## the reaction Co(CH3CH(CH3)NC(CH3)NC(CH3)CH3)* → Co* + CH3CH(CH3)NC(CH3)NC(CH3)CH3* on Co/Si-terminated CoSi(100)
harmonic transition-state theory on rev-vdW-DF2 results
remark: this method missed its lab check on barriers; the path may rise further; only an estimate, as no saddle converged
log10(k_1/s⁻¹), forward step, T = 200 °C: 2.1
log10(k_1/s⁻¹), forward step, T = 300 °C: 4.0
log10(k_1/s⁻¹), forward step, T = 400 °C: 5.4
common logarithm of the rate constant of the back reaction in s⁻¹ per site, at 300 °C and unit coverages: 8.5

## SiF2N(CH3)2(ads) → N(CH3)2(ads) + SiF2(ads) on NiSi(010) (Ni–Si termination, axis order b < a < c)
harmonic transition-state theory on optB88-vdW//rev-vdW-DF2 results
remark: the same calculation in rev-vdW-DF2 missed its lab check on barriers
log10(k_1/s⁻¹), forward step, T = 200 °C: 6.2
log10(k_1/s⁻¹), forward step, T = 300 °C: 7.4
log10(k_1/s⁻¹), forward step, T = 400 °C: 8.2
common logarithm of the rate constant of the back reaction in s⁻¹ per site, at 300 °C and unit coverages: 7.7

## RhCl(CO)2* + BH2* → Rh(CO)2* + BH2Cl* on Rh(100)
harmonic transition-state theory on r2SCAN+rVV10//rev-vdW-DF2 results
remark: the same calculation in rev-vdW-DF2 missed its lab check on barriers; only an estimate, as no saddle converged; further bonds break past the saddle
log10 of the forward rate constant in s⁻¹ at 200 °C, per site at unit coverages: -1.8
log10 of the forward rate constant in s⁻¹ at 300 °C, per site at unit coverages: 0.8
log10 of the forward rate constant in s⁻¹ at 400 °C, per site at unit coverages: 2.6
common logarithm of the rate constant of the back reaction in s⁻¹ per site, at 300 °C and unit coverages: 10.3

## surface reaction CH3N(CH2)CH3* → CH3N(CH)CH3* + H* over θ-CuAl2(101) (Al/Cu termination)
harmonic transition-state theory on optB88-vdW//rev-vdW-DF2 results
remark: the same calculation in rev-vdW-DF2 missed its lab check on barriers
log10(k_1/s⁻¹), forward step, T = 200 °C: 3.9
log10(k_1/s⁻¹), forward step, T = 300 °C: 5.7
log10(k_1/s⁻¹), forward step, T = 400 °C: 7.1
common logarithm of the rate constant of the back reaction in s⁻¹ per site, at 300 °C and unit coverages: 9.7

## surface reaction CCHCHC(O)CCHCHC_ads → CCHCHCCCHCHC_ads + O_ads on single-crystal Pt(111)
harmonic transition-state theory on RPBE//rev-vdW-DF2 results
log10(k_1/s⁻¹), forward step, T = 200 °C: -0.9
log10(k_1/s⁻¹), forward step, T = 300 °C: 1.6
log10(k_1/s⁻¹), forward step, T = 400 °C: 3.3
common logarithm of the rate constant of the back reaction in s⁻¹ per site, at 300 °C and unit coverages: 3.5

## Ta(CH3)(NH3)Cl2(ads) → Ta(NH3)Cl2(ads) + CH3(ads) on ε-TaN(10-11) (N termination)
harmonic transition-state theory on optB88-vdW//rev-vdW-DF2 results
remark: the same calculation in rev-vdW-DF2 missed its lab check on barriers
log10(k_1/s⁻¹), forward step, T = 200 °C: 7.7
log10(k_1/s⁻¹), forward step, T = 300 °C: 8.7
log10(k_1/s⁻¹), forward step, T = 400 °C: 9.5

## reaction Ti(CH3CH(CH3)O)* + H* → Ti* + CH3CH(CH3)OH* on Si/Ti-terminated C54-TiSi2(131) (axes a < b < c)
harmonic transition-state theory on rev-vdW-DF2 results
remark: this method missed its lab check on barriers; the saddle is only one stage's, and another may be higher; DFT didn't follow the whole path
log10 of the forward rate constant in s⁻¹ at 200 °C, per site at unit coverages: -12.7
log10 of the forward rate constant in s⁻¹ at 300 °C, per site at unit coverages: -8.1
log10 of the forward rate constant in s⁻¹ at 400 °C, per site at unit coverages: -4.9
common logarithm of the rate constant of the back reaction in s⁻¹ per site, at 300 °C and unit coverages: 4.2

## H* + Ni(CH3)Cl* → CH4* + NiCl* on Al-terminated Ni2Al3(10-11)
harmonic transition-state theory on RPBE//rev-vdW-DF2 results
remark: the saddle is only one stage's, and another may be higher; DFT didn't follow the whole path
log10 of the forward rate constant in s⁻¹ at 200 °C, per site at unit coverages: 0.8
log10 of the forward rate constant in s⁻¹ at 300 °C, per site at unit coverages: 3.0
log10 of the forward rate constant in s⁻¹ at 400 °C, per site at unit coverages: 4.5
common logarithm of the rate constant of the back reaction in s⁻¹ per site, at 300 °C and unit coverages: 0.2